First-principles data

## C₁₃H₉BrN₂O₂Se [P2₁/c, #14]
HISS+SOC results
calculated min. direct gap: 2.603 eV

## CsBrCl2 [P63/mmc]
PBE0 results
calculated min. direct gap: 4.685 eV

## As₂SSe₂ [C2/m, #12]
r2SCAN+D3(BJ) results
calculated min. direct gap: 0.942 eV

## C₂H₁₂Ga₂N₂ [P2₁/c, #14]
DSH results
calculated min. direct gap: 7.881 eV

## TlGaTe₂ (thallium gallium telluride) [Ama2, #40], with the lattice vectors of CsGaTe₂
GGA-PBEsol results
calculated min. direct gap: 0.586 eV

## C₈H₄N₂ [P2₁/c, #14], P = 1.5 GPa
HSE06+D3 results
calculated min. direct gap: 4.065 eV

## GaGeTe₃ [P-31m, #162]
N12-SX results
calculated min. direct gap: 0.731 eV

## Hg₄CdS₃Te₂ [Imm2, #44]
HSE results
calculated min. direct gap: 0.272 eV

## Sn₂Ti₂S₅Se₃ [P3m1, #156], with the lattice vectors of Hf₂Sn₂S₅Se₃
LDA results
calculated min. direct gap: 0.223 eV

## HfSi₅N₈ [I-4, #82], +3% biaxial (001) strain at constant perpendicular cell length
evGW0@r2SCAN results
calculated min. direct gap: 4.754 eV

## PbPdBr₆ [R-3m, #166], with the lattice vectors of PdPbCl₆
HSE results
calculated min. direct gap: 0.331 eV

## Sb₂Ga₂S₅Se [C2, #5]
HSE results
calculated min. direct gap: 2.135 eV